Calculated properties

Task: estimate the PBEsol result for tetragonal Al2GaN3 [I-4m2].
Answer: static k value 9.0

Q: What does PBE give for tetragonal ordered CaZr0.5Ti0.5O2S [I4mm] (remark: doubtful)?
A: The hole effective mass (harmonic mean over directions) is 1.017 mₑ.

In the lab, HfS2 (P-3m1) shows a density of 6.03 g/cm³.
Q: What does PBE+D3(BJ) give for HfS2 [P63/mmc]?
A: The D_calc is 6.241 g/cm^3, the average nearest-neighbour interatomic distance is 2.560 Å, the cell parameter a is 3.509 Å, the c lattice constant is 12.11 Å and the shortest Hf nearest-neighbor distance is 2.560 Å.

Q: What does r2SCAN+rVV10 give for monoclinic O6Pb3Te [P21/m] (remark: doubtful)?
A: The hole effective mass (harmonic mean over directions) is 2.051 mₑ.